Relaxed structures from a DFT study of these cases:
- Au on Si's site with added H near the interface of HfO2/SiO2 on Si0.75Ge0.25(001) strained to Si
- Au on Si's site near the interface of HfO2/SiO2 on Si0.75Ge0.25(001) strained to Si

They can include metastable forms and reference structures, such as a clean host or a free molecule. Learned potentials proposed many of the starting structures, and made any amorphous part.

A periodic cell (AuGe22H4Hf33O130Si99, charge -2, net moment 1 μB), relaxed in r2SCAN:
289
Lattice="10.8885 0 0 0 10.8885 0 1.0626 -0.3853 38.1647" pbc="T T T"
O 2.861 2.747 0.076
O 8.33 8.115 0.123
Si 4.061 3.852 0.221
Si 9.488 9.258 0.197
Si 1.608 1.737 0.328
Si 2.011 7.046 0.289
Si 4.09 9.374 0.284
Si 7.214 6.97 0.404
Si 7.513 1.784 0.48
Si 9.156 3.552 0.488
Ge 2.84 0.039 1.54
Si 0.257 8.123 1.492
Si 8.528 0.034 1.627
Si 5.69 2.754 1.599
Si 3.08 5.49 1.633
Ge 5.605 8.168 1.639
Ge 8.312 5.37 1.73
Ge 0.082 2.737 1.769
Si 4.313 1.355 2.933
Ge 1.579 4.19 2.999
Si 9.826 6.767 2.954
Si 1.533 9.497 2.966
Ge 7.046 9.596 2.97
Si 6.931 4.059 3.13
Si 4.349 6.783 3.107
Si 9.781 1.267 3.17
Ge 8.422 8.132 4.345
Si 5.642 0.027 4.366
Ge 2.951 2.708 4.359
Si 8.365 2.684 4.427
Si 0.22 5.486 4.43
Si 2.923 8.174 4.367
Si 5.657 5.431 4.503
Si 0.269 10.814 4.465
Si 4.313 9.526 5.741
Si 1.601 1.335 5.796
Si 6.996 1.348 5.766
Si 4.271 4.074 5.795
Si 9.765 4.062 5.772
Si 1.584 6.823 5.762
Si 7.059 6.778 5.798
Si 9.758 9.489 5.776
Si 3.007 0.024 7.14
Ge 8.373 -0.033 7.144
Si 5.658 8.132 7.116
Si 0.234 2.7 7.166
Ge 5.638 2.706 7.164
Ge 2.905 5.436 7.179
Si 8.434 5.431 7.153
Ge 0.202 8.122 7.178
Si 9.758 1.343 8.533
Si 4.332 6.779 8.536
Ge 1.638 9.537 8.513
Si 6.997 9.455 8.504
Si 4.296 1.36 8.588
Si 1.563 4.05 8.595
Ge 7.036 4.11 8.561
Si 9.743 6.748 8.587
Si 5.663 -0.072 9.849
Si 11.148 0.001 9.865
Si 8.363 8.135 9.898
Ge 8.332 2.628 9.973
Si 3.034 2.813 9.979
Si 11.076 5.385 9.976
Si 5.659 5.469 9.958
Ge 2.965 8.104 9.959
Si 1.606 1.402 11.172
Si 9.802 9.477 11.187
Si 6.928 1.191 11.314
Si 9.663 4.06 11.328
Si 7.001 6.836 11.326
Si 4.355 9.518 11.274
Si 1.579 6.718 11.353
Si 4.501 4.07 11.451
Si 8.479 -0.071 12.548
Ge 2.895 -0.019 12.537
Ge 11.093 2.66 12.585
Si 10.997 8.063 12.628
Ge 8.238 5.385 12.749
Si 3.085 5.527 12.733
Ge 5.734 8.28 12.774
Au 5.83 2.598 12.921
Si 1.356 9.596 13.817
Ge 1.725 3.98 13.91
Si 9.62 1.372 13.995
Si 9.701 6.758 14.069
Si 4.222 7.095 14.212
Ge 7.236 9.679 14.208
Si 6.862 4.201 14.379
Si 3.837 0.371 14.689
Si 6.081 0.87 14.652
Si 11.021 5.177 15.207
Si 11.177 0.21 15.321
Si 3.023 8.973 15.266
Si 2.534 2.247 15.359
Si 8.699 3.069 15.373
Si 5.811 5.971 15.533
Si 8.295 7.924 15.625
O 1.146 1.517 15.837
O 9.925 4.091 15.811
O 6.964 7.051 15.958
H 6.33 1.265 16.059
H 0.867 5.857 16.3
O 3.052 3.141 16.618
O 8.362 2.232 16.745
O 11.06 10.228 16.722
O 2.423 8.772 16.808
O 5.105 5.563 16.949
O 8.976 8.091 17.114
Si 1.214 9.425 17.699
O 6.551 3.638 17.961
Si 7.911 2.771 18.197
Si 2.632 3.345 18.167
O 10.099 5.911 18.158
O 1.119 3.973 18.283
Si 5.358 4.693 18.275
Si 9.822 7.494 18.369
O 11.24 8.266 18.43
O 9.257 3.511 18.764
O 3.882 4.207 18.768
O 1.901 10.328 18.85
O 2.741 1.91 18.868
Si 10.559 4.509 18.856
O 7.397 1.582 19.148
O 5.983 5.561 19.489
Si 2.075 0.767 19.775
O 8.998 7.697 19.782
O 0.591 1.332 20.129
O 6.678 10.074 20.102
Si 7.547 0.548 20.376
O 10.785 4.792 20.421
O 9.153 0.275 20.474
Si 6.403 5.179 21.006
O 2.915 0.528 21.119
Si 10.354 1.043 21.22
O 7.849 4.541 21.29
Si 9.219 7.977 21.371
Hf 6.017 8.8 21.447
O 5.298 4.146 21.623
O 6.388 6.661 21.692
O 10.417 8.924 21.668
O 7.163 1.158 21.808
O 3.277 5.733 21.867
Hf 9.757 4.468 22.016
O 9.99 2.423 22.061
O 4.161 8.217 22.053
O 7.881 8.576 22.187
O 2.854 3.132 22.333
O 9.345 6.588 22.261
O 1.56 7.673 22.313
Si 3.905 4.336 22.393
O 10.896 0.243 22.522
Si 3.024 7.169 22.541
O 5.447 10.234 22.721
Hf 3.161 1.084 23.046
O 11.306 4.789 23.339
Hf 0.689 9.224 23.264
Hf 7.593 6.635 23.498
O 2.561 9.936 23.458
O 5.033 1.963 23.63
Hf 6.63 0.818 23.689
O 1.488 1.796 23.864
O 6.468 5.019 24
Hf 10.389 1.522 24.141
O 3.877 4.551 24.059
O 8.857 4.872 24.125
O 8.39 2.002 24.173
O 3.351 7.191 24.216
O 5.885 7.615 24.207
Hf 4.432 9.186 24.252
Hf 1.867 3.748 24.392
O 11.457 7.821 24.803
Hf 10.447 6.015 24.9
O 10.607 10.581 24.915
O 8.725 7.467 24.953
O 3.694 0.373 25.14
O 6.171 10.141 25.062
Hf 7.478 3.604 25.175
Hf 5.039 5.943 25.158
O 10.96 3.068 25.454
O 6.552 1.677 25.695
Hf 4.468 2.282 25.699
O 1.38 5.488 25.655
O 5.582 4.05 26.135
O 2.642 3.027 26.186
Hf 2.144 7.335 26.166
O 3.69 8.808 26.165
O 6.68 6.311 26.498
O 3.758 6.057 26.688
O 8.541 9.801 26.687
O 9.778 6.013 26.777
Hf 6.731 -0.202 26.91
Hf 8.27 7.624 26.931
O 1.403 0.775 27.012
O 1.25 9.124 27.02
Hf 10.475 10.404 26.951
Hf 3.009 10.53 27.014
O 7.976 3.777 27.067
O 9.877 1.442 27.212
Hf 0.896 2.72 27.343
O 4.659 0.904 27.471
O 6.453 8.836 27.717
Hf 6.475 4.937 28.046
O 1.923 6.925 28.237
O 9.952 7.99 28.159
O 7.218 1.151 28.363
O 10.337 3.922 28.384
Hf 8.828 2.504 28.521
O 2.153 3.855 28.534
O 4.842 3.732 28.658
Hf 3.358 5.49 28.658
O 8.002 6.192 28.709
Hf 9.928 5.874 28.885
O 5.204 6.417 29.019
O 2.749 9.742 28.988
Hf 0.825 8.531 29.117
O 10.596 10.346 29.05
Hf 5.529 1.906 29.307
O 0.903 1.879 29.521
Hf 5.737 8.352 29.535
O 7.253 3.489 29.552
O 5.36 10.496 29.811
O 3.683 1.517 30.046
O 11.03 6.966 30.267
O 9.244 1.893 30.429
Hf 2.334 2.995 30.363
O 7.358 8.228 30.517
O 2.906 5.15 30.566
Hf 10.873 0.507 30.735
Hf 3.554 10.366 30.653
O 9.498 4.673 30.914
O 4.363 8.48 31.044
O 0.94 9.376 31.039
O 5.817 2.505 31.381
Hf 7.889 3.246 31.524
O 1.923 0.868 31.77
O 1.029 3.709 31.812
Si 10.543 4.514 32.12
Si 7.686 8.423 32.082
O 3.475 3.389 32.239
O 7.047 4.933 32.226
Hf 11.143 7.883 32.274
O 9.853 0.094 32.428
O 2.361 7.225 32.427
O 9.149 7.874 32.358
O 7.425 9.969 32.462
Hf 2.482 5.195 32.608
Si 4.811 2.607 32.661
O 7.783 1.722 32.788
O 11.201 5.829 32.78
O 6.483 7.601 32.904
O 3.194 9.846 32.868
Si 8.38 0.258 33.065
Si 2.732 0.483 33.146
O 4.242 1.129 33.056
O 4.706 5.956 33.1
Hf 4.03 7.963 33.102
O 9.75 3.586 33.23
Si 6.354 5.949 33.236
O 5.426 3.322 33.999
O 11.182 8.721 34.083
O 1.909 0.783 34.469
O 2.423 5.187 34.577
O 7.172 5.845 34.65
O 8.246 0.063 34.69
Si 9.968 3.433 34.882
O 3.402 7.608 34.974
O 11.496 2.885 35.226
O 8.78 2.5 35.427
O 9.622 4.909 35.432
O 9.247 7.465 35.395
O 3.476 2.545 35.488
Si 5.103 2.796 35.522
Si 10.748 8.131 35.509
Si 1.946 1.961 35.588
Si 8.473 6.058 35.61
Si 2.43 6.441 35.591
Si 7.793 1.232 35.706
O 6.182 1.562 35.662
O 11.809 6.968 35.879
O 5.443 3.784 36.779
O 10.808 9.201 36.765
O 1.857 1.26 37.048
O 2.84 5.856 37.058
O 7.854 5.98 37.111
O 8.118 0.748 37.204
H 5.809 9.559 37.243
H 10.722 3.607 37.338
O 4.043 7.887 37.969

A periodic cell (AuGe22H4Hf33O130Si99, charge -3), relaxed in r2SCAN:
289
Lattice="10.8885 0 0 0 10.8885 0 1.0626 -0.3853 38.1647" pbc="T T T"
O 2.84 2.771 0.047
O 8.312 8.138 0.101
Si 4.044 3.871 0.218
Si 9.475 9.277 0.2
Si 1.596 1.754 0.328
Si 2 7.067 0.296
Si 4.072 9.394 0.286
Si 7.205 6.989 0.406
Si 7.502 1.809 0.489
Si 9.142 3.575 0.487
Ge 2.829 0.063 1.544
Si 0.244 8.145 1.494
Si 8.513 0.056 1.633
Si 5.675 2.783 1.59
Si 3.068 5.511 1.635
Ge 5.59 8.187 1.635
Ge 8.304 5.396 1.732
Ge 0.07 2.761 1.764
Si 4.302 1.39 2.93
Ge 1.564 4.214 3.003
Si 9.813 6.796 2.962
Si 1.52 9.524 2.97
Ge 7.025 9.619 2.976
Si 6.914 4.085 3.123
Si 4.337 6.805 3.111
Si 9.769 1.293 3.172
Si 5.619 0.059 4.369
Ge 2.942 2.74 4.361
Si 8.342 2.713 4.419
Si 0.205 5.515 4.436
Si 2.912 8.201 4.369
Ge 8.41 8.164 4.354
Si 0.26 -0.044 4.469
Si 5.651 5.464 4.508
Si 1.59 1.373 5.798
Si 6.98 1.375 5.765
Si 4.259 4.112 5.798
Si 9.726 4.101 5.768
Si 7.039 6.824 5.81
Si 1.566 6.86 5.765
Si 9.743 9.528 5.787
Si 4.284 9.567 5.75
Si 0.204 2.739 7.142
Si 5.654 8.203 7.125
Si 2.966 0.049 7.165
Ge 8.363 0.01 7.16
Ge 5.616 2.724 7.161
Ge 2.901 5.488 7.179
Si 8.407 5.474 7.168
Ge 11.07 8.155 7.189
Si 9.755 1.389 8.541
Si 1.529 4.092 8.55
Si 4.324 6.857 8.528
Si 7.002 9.508 8.548
Si 4.289 1.366 8.593
Ge 7.009 4.13 8.555
Si 9.721 6.794 8.612
Ge 1.575 9.577 8.562
Si 5.698 0.003 9.915
Si 11.058 0.025 9.943
Si 2.965 2.819 9.904
Si 5.62 5.501 9.922
Ge 8.332 2.674 9.974
Si 11.081 5.431 9.968
Ge 2.964 8.177 9.98
Si 8.359 8.184 9.96
Si 1.6 1.403 11.17
Si 4.39 4.095 11.305
Si 9.675 4.105 11.313
Si 1.549 6.799 11.349
Si 6.991 6.816 11.306
Si 4.37 9.576 11.311
Si 6.9 1.361 11.376
Si 9.692 9.559 11.374
Ge 2.999 0.124 12.587
Ge 11.063 2.659 12.56
Si 3.024 5.49 12.656
Ge 8.326 5.471 12.749
Si 11.088 8.186 12.731
Si 8.286 0.025 12.779
Ge 5.681 8.183 12.759
Au 5.663 2.771 12.857
Ge 1.625 4.044 13.88
Si 1.649 9.592 13.889
Si 9.736 1.336 14.072
Si 9.754 6.836 14.106
Si 4.353 1.282 14.168
Si 7.012 4.146 14.24
Si 4.248 6.852 14.178
Ge 7.028 9.547 14.351
Si 2.655 2.427 15.248
Si 10.99 5.205 15.236
Si 0.522 0.175 15.306
Si 8.75 3.042 15.35
Si 3.242 8.692 15.352
Si 5.911 5.795 15.483
Si 5.008 10.332 15.46
Si 8.263 7.875 15.637
O 1.475 1.415 15.799
O 9.948 4.073 15.881
O 6.998 6.914 16.002
H 0.876 5.841 16.329
O 3.059 3.282 16.59
O 8.218 2.224 16.686
O 11.185 10.224 16.722
O 2.449 8.581 16.838
O 5.139 5.416 16.89
H 5.279 10.654 16.896
O 8.94 8.111 17.139
Si 1.28 9.343 17.678
Si 2.603 3.37 18.124
O 6.477 3.537 18.114
Si 7.873 2.718 18.172
O 10.05 5.915 18.171
O 1.08 3.965 18.277
Si 5.316 4.651 18.278
Si 9.801 7.506 18.367
O 11.228 8.262 18.447
O 9.225 3.476 18.713
O 2.707 1.903 18.78
O 3.83 4.219 18.804
Si 10.511 4.492 18.81
O 1.992 10.253 18.829
O 7.481 1.48 19.12
O 5.936 5.578 19.469
Si 2.086 0.737 19.682
O 9.001 7.714 19.805
O 0.578 1.247 20.051
O 6.678 10.048 20.13
Si 7.549 0.52 20.398
O 10.728 4.751 20.393
O 9.143 0.217 20.594
O 2.931 0.55 21.047
Si 6.374 5.166 20.969
Si 10.397 1.006 21.206
O 7.818 4.513 21.256
Si 9.19 7.963 21.393
Hf 5.995 8.772 21.448
O 5.275 4.13 21.602
O 6.367 6.631 21.691
O 7.101 1.18 21.796
O 3.243 5.728 21.844
O 10.353 8.928 21.771
O 10.03 2.392 22.048
Hf 9.711 4.441 21.977
O 4.141 8.203 22.035
O 7.844 8.539 22.213
O 2.835 3.121 22.33
O 9.319 6.556 22.257
O 1.543 7.673 22.316
Si 3.883 4.334 22.361
O 11.04 0.258 22.497
Si 3.008 7.163 22.534
O 5.424 10.228 22.718
Hf 3.149 1.016 22.96
O 11.274 4.787 23.308
Hf 0.691 9.217 23.288
O 2.582 9.932 23.444
Hf 7.566 6.61 23.496
Hf 6.599 0.818 23.682
O 4.933 1.933 23.697
O 1.572 1.791 23.901
O 3.84 4.554 24.026
O 6.447 4.983 23.988
Hf 10.423 1.521 24.108
O 8.84 4.848 24.122
O 8.404 1.976 24.158
O 3.337 7.179 24.206
O 5.869 7.589 24.209
Hf 1.833 3.799 24.335
Hf 4.435 9.181 24.282
O 11.448 7.815 24.821
Hf 10.416 6.017 24.882
O 8.717 7.444 24.941
O 10.629 10.586 24.895
O 6.208 10.121 25.049
O 3.715 0.321 25.194
Hf 7.478 3.583 25.169
Hf 5.023 5.909 25.151
O 10.978 3.054 25.417
O 1.364 5.468 25.617
O 6.562 1.661 25.691
Hf 4.501 2.196 25.817
O 2.678 3.014 26.084
O 5.572 4.01 26.122
Hf 2.134 7.304 26.174
O 3.698 8.742 26.183
O 6.685 6.27 26.479
O 3.739 6.011 26.676
O 8.576 9.773 26.684
O 9.788 5.99 26.763
Hf 6.735 -0.254 26.918
Hf 8.282 7.602 26.932
Hf 10.493 10.403 26.943
O 1.446 0.764 27.025
O 1.263 9.11 27.027
Hf 3.029 10.465 27.042
O 7.985 3.751 27.059
O 9.917 1.442 27.193
Hf 0.926 2.699 27.309
O 4.712 0.919 27.499
O 6.526 8.766 27.722
Hf 6.494 4.916 28.04
O 1.916 6.889 28.232
O 9.963 7.95 28.167
O 7.266 1.124 28.348
O 10.374 3.905 28.36
Hf 8.856 2.484 28.518
O 2.212 3.791 28.49
O 4.865 3.738 28.675
Hf 3.377 5.459 28.657
O 8.015 6.161 28.704
Hf 9.946 5.85 28.883
O 5.21 6.404 29.005
O 2.744 9.711 29.027
O 10.6 10.329 29.037
Hf 0.82 8.507 29.127
Hf 5.572 1.886 29.298
O 0.908 1.861 29.518
O 7.276 3.462 29.544
Hf 5.762 8.325 29.53
O 5.396 10.472 29.784
O 3.714 1.499 30.036
O 11.039 6.936 30.272
O 9.256 1.875 30.426
Hf 2.346 2.963 30.351
O 2.875 5.12 30.547
O 7.371 8.196 30.529
Hf 10.881 0.485 30.734
Hf 3.599 10.356 30.658
O 9.517 4.651 30.895
O 4.397 8.47 31.048
O 0.897 9.354 31.048
O 5.833 2.506 31.378
Hf 7.901 3.232 31.526
O 1.938 0.845 31.752
O 1.038 3.673 31.81
Si 10.556 4.486 32.108
Si 7.694 8.4 32.094
O 3.485 3.373 32.225
O 7.062 4.927 32.218
Hf 11.145 7.857 32.287
O 9.862 0.094 32.434
O 2.372 7.204 32.414
O 9.152 7.841 32.37
O 7.442 9.949 32.464
Hf 2.487 5.172 32.608
Si 4.823 2.596 32.654
O 7.782 1.703 32.778
O 11.214 5.799 32.773
O 6.485 7.587 32.915
O 3.203 9.83 32.855
O 4.254 1.111 33.03
Si 8.388 0.246 33.071
Si 2.741 0.468 33.136
O 4.713 5.936 33.089
Hf 4.038 7.942 33.101
O 9.743 3.573 33.215
Si 6.362 5.931 33.237
O 5.43 3.312 33.991
O 11.182 8.715 34.08
O 1.915 0.774 34.453
O 2.429 5.185 34.573
O 7.175 5.827 34.649
O 8.242 0.059 34.694
Si 9.965 3.425 34.873
O 3.403 7.6 34.964
O 11.494 2.874 35.201
O 8.771 2.497 35.407
O 9.625 4.905 35.412
O 9.247 7.459 35.382
O 3.473 2.538 35.461
Si 5.1 2.796 35.522
Si 10.745 8.131 35.513
Si 1.944 1.952 35.579
Si 8.475 6.052 35.612
Si 2.429 6.437 35.594
Si 7.789 1.23 35.712
O 6.177 1.559 35.656
O 11.806 6.962 35.863
O 5.433 3.794 36.765
O 10.808 9.204 36.758
O 1.853 1.26 37.036
O 2.837 5.866 37.061
O 7.859 5.98 37.109
O 8.118 0.759 37.207
H 5.786 9.578 37.239
H 10.702 3.617 37.329
O 4.024 7.91 37.958

A periodic cell (AuGe22H4Hf33O130Si99, charge -2, net moment 1 μB), relaxed in r2SCAN:
289
Lattice="10.8885 0 0 0 10.8885 0 1.0626 -0.3853 38.1647" pbc="T T T"
O 2.84 2.77 0.044
O 8.311 8.136 0.096
Si 4.043 3.87 0.218
Si 9.472 9.277 0.199
Si 1.596 1.753 0.328
Si 1.997 7.066 0.297
Si 4.069 9.392 0.28
Si 7.204 6.987 0.403
Si 7.5 1.807 0.487
Si 9.141 3.576 0.484
Ge 2.828 0.061 1.541
Si 0.241 8.146 1.495
Si 8.51 0.055 1.633
Si 5.672 2.781 1.593
Si 3.066 5.51 1.635
Ge 5.589 8.187 1.631
Ge 8.303 5.396 1.732
Ge 0.069 2.761 1.762
Si 4.296 1.389 2.932
Ge 1.559 4.216 3.002
Si 9.809 6.799 2.961
Si 1.516 9.526 2.968
Ge 7.02 9.62 2.974
Si 6.909 4.09 3.124
Si 4.333 6.807 3.108
Si 9.765 1.296 3.171
Si 5.615 0.06 4.369
Ge 2.935 2.741 4.362
Si 8.34 2.717 4.421
Si 0.202 5.517 4.435
Si 2.908 8.203 4.367
Ge 8.404 8.166 4.353
Si 0.254 -0.042 4.469
Si 5.646 5.466 4.508
Si 4.28 9.567 5.749
Si 1.583 1.371 5.799
Si 6.979 1.375 5.764
Si 4.256 4.11 5.797
Si 9.728 4.103 5.769
Si 7.038 6.825 5.81
Si 1.566 6.86 5.764
Si 9.741 9.526 5.786
Si 0.2 2.739 7.147
Si 5.652 8.205 7.124
Si 2.959 0.046 7.162
Ge 8.361 0.011 7.158
Ge 5.614 2.724 7.158
Ge 2.899 5.487 7.178
Si 8.409 5.478 7.167
Ge 11.069 8.155 7.188
Si 9.745 1.39 8.545
Ge 7.007 4.135 8.547
Si 4.317 6.862 8.523
Si 7.001 9.511 8.545
Si 4.282 1.366 8.585
Si 1.526 4.095 8.551
Si 9.72 6.799 8.612
Ge 1.567 9.58 8.562
Si 5.682 -0.004 9.907
Si 11.055 0.031 9.945
Si 2.964 2.817 9.902
Si 5.627 5.514 9.911
Ge 8.322 2.683 9.977
Si 11.077 5.432 9.969
Ge 2.956 8.176 9.978
Si 8.357 8.19 9.959
Si 1.601 1.405 11.173
Si 4.407 4.097 11.286
Si 9.672 4.108 11.315
Si 1.554 6.791 11.349
Si 6.993 6.823 11.306
Si 4.363 9.571 11.31
Si 6.885 1.356 11.365
Si 9.686 9.567 11.372
Ge 2.998 0.121 12.588
Ge 11.062 2.661 12.559
Si 3.036 5.479 12.664
Ge 8.326 5.479 12.75
Si 11.087 8.185 12.728
Si 8.276 0.035 12.793
Ge 5.68 8.185 12.759
Au 5.663 2.774 12.857
Ge 1.623 4.044 13.883
Si 1.646 9.59 13.888
Si 9.738 1.342 14.076
Si 9.753 6.842 14.108
Si 4.363 1.269 14.169
Si 7.01 4.158 14.244
Si 4.25 6.854 14.179
Ge 7.022 9.547 14.355
Si 2.663 2.43 15.246
Si 10.99 5.211 15.238
Si 0.525 0.175 15.305
Si 8.749 3.047 15.351
Si 3.236 8.688 15.353
Si 5.911 5.805 15.488
Si 5.004 10.323 15.471
Si 8.263 7.881 15.641
O 1.494 1.405 15.794
O 9.943 4.082 15.883
O 7 6.918 16.011
H 0.876 5.846 16.332
O 3.065 3.283 16.589
O 8.216 2.232 16.687
O 11.184 10.226 16.722
O 2.442 8.575 16.839
O 5.138 5.421 16.893
H 5.272 10.649 16.906
O 8.937 8.121 17.144
Si 1.277 9.342 17.676
Si 2.603 3.377 18.12
O 6.477 3.544 18.122
Si 7.875 2.726 18.172
O 10.046 5.923 18.174
O 1.08 3.971 18.272
Si 5.315 4.656 18.28
Si 9.798 7.514 18.369
O 11.224 8.269 18.454
O 9.225 3.484 18.718
O 2.702 1.91 18.781
O 3.829 4.223 18.807
Si 10.512 4.499 18.805
O 1.992 10.255 18.824
O 7.488 1.487 19.124
O 5.934 5.585 19.471
Si 2.076 0.74 19.669
O 8.999 7.722 19.811
O 0.567 1.246 20.042
O 6.673 10.061 20.142
Si 7.541 0.536 20.405
O 10.734 4.756 20.389
O 9.129 0.227 20.629
O 2.92 0.552 21.041
Si 6.374 5.173 20.968
Si 10.399 1.013 21.21
O 7.82 4.527 21.265
Si 9.189 7.972 21.396
Hf 5.997 8.776 21.448
O 5.277 4.135 21.605
O 6.365 6.638 21.693
O 7.073 1.204 21.796
O 3.244 5.739 21.835
O 10.347 8.941 21.782
Hf 9.718 4.451 21.97
O 10.038 2.4 22.056
O 4.146 8.213 22.061
O 7.84 8.544 22.219
O 2.834 3.128 22.329
O 9.323 6.566 22.263
O 1.544 7.683 22.316
Si 3.88 4.343 22.353
O 11.061 0.27 22.496
Si 3.007 7.168 22.536
O 5.413 10.241 22.724
Hf 3.136 1.018 22.941
O 11.28 4.796 23.311
Hf 0.691 9.223 23.29
Hf 7.569 6.609 23.492
O 2.585 9.938 23.451
Hf 6.582 0.829 23.677
O 4.906 1.934 23.72
O 1.583 1.8 23.906
O 3.835 4.57 24.017
O 6.454 4.981 23.989
Hf 10.429 1.528 24.105
O 8.846 4.849 24.125
O 8.404 1.968 24.161
O 3.335 7.182 24.212
O 5.871 7.588 24.219
Hf 1.836 3.811 24.334
Hf 4.439 9.174 24.276
O 11.452 7.818 24.824
Hf 10.418 6.021 24.884
O 8.715 7.441 24.947
O 10.626 10.591 24.892
O 6.21 10.128 25.048
Hf 5.027 5.904 25.149
O 3.711 0.322 25.212
Hf 7.492 3.586 25.17
O 10.985 3.057 25.418
O 1.366 5.468 25.625
O 6.57 1.656 25.695
Hf 4.52 2.184 25.847
O 2.697 3.004 26.072
O 5.577 3.998 26.111
Hf 2.144 7.304 26.169
O 3.705 8.754 26.186
O 6.687 6.262 26.487
O 3.745 6.008 26.672
O 8.588 9.763 26.68
O 9.782 5.987 26.764
Hf 6.79 -0.252 26.908
Hf 8.284 7.581 26.935
Hf 10.508 10.405 26.943
O 1.445 0.762 27.012
O 1.269 9.108 27.026
O 7.987 3.745 27.063
Hf 3.019 10.464 27.051
O 9.915 1.439 27.193
Hf 0.929 2.701 27.31
O 4.696 0.889 27.506
O 6.492 8.799 27.714
Hf 6.498 4.904 28.048
O 1.93 6.892 28.23
O 9.963 7.94 28.172
O 7.26 1.123 28.346
O 10.378 3.902 28.357
Hf 8.865 2.484 28.528
O 2.221 3.786 28.481
O 4.88 3.691 28.647
Hf 3.374 5.458 28.655
O 8.014 6.159 28.706
Hf 9.946 5.845 28.896
O 5.213 6.388 29.006
O 2.758 9.708 29.023
O 10.607 10.324 29.032
Hf 0.823 8.501 29.13
Hf 5.581 1.874 29.338
O 0.911 1.857 29.507
Hf 5.755 8.321 29.538
O 7.285 3.457 29.553
O 5.399 10.476 29.811
O 3.714 1.496 30.041
O 11.052 6.928 30.267
O 9.265 1.87 30.427
Hf 2.346 2.96 30.352
O 2.884 5.108 30.541
O 7.371 8.194 30.519
Hf 10.887 0.479 30.737
Hf 3.596 10.353 30.67
O 9.524 4.653 30.887
O 4.391 8.461 31.042
O 0.905 9.349 31.043
O 5.836 2.494 31.384
Hf 7.912 3.231 31.541
O 1.936 0.842 31.752
O 1.039 3.671 31.807
Si 10.56 4.488 32.106
Si 7.697 8.392 32.088
O 3.488 3.368 32.222
O 7.059 4.92 32.215
Hf 11.15 7.856 32.294
O 9.865 0.083 32.429
O 2.376 7.199 32.412
O 9.156 7.83 32.354
O 7.448 9.94 32.46
Hf 2.494 5.169 32.614
Si 4.821 2.589 32.661
O 7.787 1.692 32.773
O 11.218 5.798 32.772
O 6.485 7.579 32.903
O 3.199 9.824 32.852
O 4.25 1.102 33.026
Si 8.392 0.235 33.072
Si 2.736 0.463 33.14
O 4.71 5.931 33.087
Hf 4.038 7.938 33.11
O 9.736 3.573 33.203
Si 6.36 5.925 33.236
O 5.43 3.308 33.991
O 11.179 8.715 34.079
O 1.91 0.769 34.455
O 2.428 5.181 34.573
O 7.172 5.825 34.646
O 8.243 0.052 34.693
Si 9.961 3.422 34.869
O 3.4 7.594 34.963
O 11.491 2.872 35.19
O 8.766 2.494 35.395
O 9.622 4.904 35.401
O 9.243 7.458 35.375
O 3.471 2.535 35.454
Si 5.098 2.791 35.524
Si 10.74 8.131 35.514
Si 1.941 1.952 35.579
Si 8.473 6.051 35.61
Si 2.424 6.432 35.598
Si 7.787 1.226 35.709
O 6.174 1.553 35.651
O 11.801 6.96 35.856
O 5.433 3.791 36.763
O 10.806 9.204 36.756
O 1.849 1.263 37.036
O 2.83 5.863 37.062
O 7.86 5.977 37.106
O 8.118 0.761 37.204
H 5.782 9.576 37.233
H 10.692 3.614 37.322
O 4.021 7.907 37.954
